| crystal | space group | method | result |
|---|---|---|---|
| RbMnF$_4$·H$_2$O | C2/c | r2SCAN+U | V$_{zz}$(Rb) 3.49 ×10²¹ V/m²; EFG asymmetry parameter η at the Rb site 0.69; size of the Rb NMR quadrupolar coupling C$_Q$ 11.3 MHz; highest nuclear quadrupole resonance frequency of rubidium 6.08 MHz; V$_{zz}$(O) -13.2 ×10²¹ V/m²; EFG asymmetry parameter η at the O site 0.76 |
| MgGe$_4$V$_8$O$_{16}$F$_8$ | P1 | r2SCAN+U | V$_{zz}$(Mg) 1.29 ×10²¹ V/m²; EFG asymmetry parameter η at the Mg site 0.46; size of the Mg NMR quadrupolar coupling C$_Q$ 6.19 MHz; highest nuclear quadrupole resonance frequency of magnesium 1.79 MHz |
| Ti4Mo3Ga | Pmmm | r²SCAN | V$_{zz}$(Ga) 3.58 ×10²¹ V/m²; EFG asymmetry parameter η at the Ga site 0.28; size of the Ga NMR quadrupolar coupling C$_Q$ 14.8 MHz; highest nuclear quadrupole resonance frequency of gallium 7.49 MHz |
| Ru$_6$Sc$_5$Si | Immm | r²SCAN | V$_{zz}$(Si) 0.96 ×10²¹ V/m²; EFG asymmetry parameter η at the Si site 0.85 |
| Sr3Pd2Ga | Pnma | r²SCAN | V$_{zz}$(Ga) 5.46 ×10²¹ V/m²; EFG asymmetry parameter η at the Ga site 0.28; size of the Ga NMR quadrupolar coupling C$_Q$ 22.6 MHz; highest nuclear quadrupole resonance frequency of gallium 11.4 MHz |
| Sn$_3$TeSe$_6$ | P2$_1$/m | r2SCAN+rVV10 | V$_{zz}$(Te) -22.1 ×10²¹ V/m²; EFG asymmetry parameter η at the Te site 0.03 |
| Bi$_2$Au$_2$KCs$_3$ | Pm | r2SCAN+rVV10 | V$_{zz}$(K) 0.32 ×10²¹ V/m²; EFG asymmetry parameter η at the K site 0.06; size of the K NMR quadrupolar coupling C$_Q$ 0.468 MHz; highest nuclear quadrupole resonance frequency of potassium 0.234 MHz |
| K2NiVS4 | Fddd | r2SCAN+rVV10 | V$_{zz}$(K) 1.11 ×10²¹ V/m²; EFG asymmetry parameter η at the K site 0.84; size of the K NMR quadrupolar coupling C$_Q$ 1.61 MHz; highest nuclear quadrupole resonance frequency of potassium 0.896 MHz; V$_{zz}$(Ni) -13.2 ×10²¹ V/m²; EFG asymmetry parameter η at the Ni site 0.25 |
| Cr$_3$MnNa$_3$O$_8$ | R-3m | r2SCAN+U | V$_{zz}$(Na) -1.35 ×10²¹ V/m²; EFG asymmetry parameter η at the Na site 0.29; size of the Na NMR quadrupolar coupling C$_Q$ 3.39 MHz; highest nuclear quadrupole resonance frequency of sodium 1.72 MHz; V$_{zz}$(Mn) 1.34 ×10²¹ V/m²; EFG asymmetry parameter η at the Mn site 0.15 |
| Na$_2$K$_3$RbBr$_6$ | C2/m | r2SCAN+rVV10 | V$_{zz}$(Rb) -2.29 ×10²¹ V/m²; EFG asymmetry parameter η at the Rb site 0.39; size of the Rb NMR quadrupolar coupling C$_Q$ 7.40 MHz; highest nuclear quadrupole resonance frequency of rubidium 3.79 MHz; V$_{zz}$(Na) 0.141 ×10²¹ V/m²; EFG asymmetry parameter η at the Na site 0.44 |
| Al$_3$CoTi$_3$Si$_2$ | P-62m | r²SCAN | V$_{zz}$(Si) -1.25 ×10²¹ V/m²; EFG asymmetry parameter η at the Si site 0.00 |
| AuLuGe | P6$_3$mc | r²SCAN | V$_{zz}$(Lu) 0.45 ×10²¹ V/m²; EFG asymmetry parameter η at the Lu site 0.00; size of the Lu NMR quadrupolar coupling C$_Q$ 38.0 MHz; highest nuclear quadrupole resonance frequency of lutetium 8.14 MHz; V$_{zz}$(Ge) 4.87 ×10²¹ V/m²; EFG asymmetry parameter η at the Ge site 0.00 |